| Formula | Symmetry | Case | Functional | Remark | Formation energy E_f [eV] |
|---|---|---|---|---|---|
| rocksalt HfC | Fm-3m, No. 225 | neutral Hf vacancy defect, 54-atom cell, C-rich | SevenNet-0 (machine-learned potential) | doubtful: the cell's symmetry or starting geometry may have kept it from a lower structure | 5.44 |
| α-NbO2 | I41/a | neutral O vacancy (site 4 of 4), 48-atom cell, Nb-rich | PET-MAD-S 1.6 (machine-learned potential) | - | 2.24 |
| NpH3 | P-3m1, No. 164 | neutral Np vacancy defect, 48-atom cell, H-rich | PBEsol+D3(BJ)-ATM | doubtful: it includes the strain energy of another functional's geometry | 1.27 |
| RuI3 | P63/mcm, No. 193 | neutral O interstitial defect, 24-atom cell, I-rich | r²SCAN+rVV10 | doubtful: the cells may differ in a second way, such as a distortion that only some of them made, so their differences needn't come from the stated change | -0.59 |
| Cd4SnSe5 | C2/m, No. 12 | neutral Sn on the Se site (site 1 of 3), 30-atom cell, from the pure elements | LDA | doubtful: it includes the strain energy of another functional's geometry | 1.51 |
| WPt9Cu2 | P4/mmm | neutral Pt vacancy (site 1 of 4), 48-atom cell, from the pure elements | PET-MAD-S 1.6 (machine-learned potential) | - | 1.36 |
| Zn6S5Te | C2, No. 5 | neutral Zn vacancy defect (site 2 of 3), 36-atom cell, from the pure elements | r2SCAN | - | 4.10 |
| ZrSnS4 | - | neutral Sn on the Zr site in a sheet, 36-atom cell, from the pure elements | r²SCAN+D3(BJ)-ATM | - | 4.08 |